Computed values

When a Ga atom (bonded to 5 O; 3.43 Å from the defect) at interstitial H (charge -1; as H on metal; nearest metals Ga at 1.7 Å, In at 2.3 Å, Ga at 2.5 Å, Ga at 2.6 Å and Zn at 3.1 Å) in amorphous InGaZnO4 (cooled at 270 K/ps) is calculated with HSE06 on r2SCAN geometries (remark: such values missed their lab check; a learned potential made the glass; usually not the lowest form at this charge), the quadrupole interaction constant C_Q of the ⁷¹Ga nucleus is 23.4 MHz.